Calculated properties

formula, space group, system, method, adsorption energy ΔE_ads of H at the random-phase approximation (RPA) level [eV], E_ads^RPA(OH) [eV], adsorption energy difference (H minus OH) in the random phase approximation [eV]
Ti2PtB3, P-3m1, "(0001) slab, sites: 1", "RPA, on RPBE's structures", 0.05, 0.74, -0.69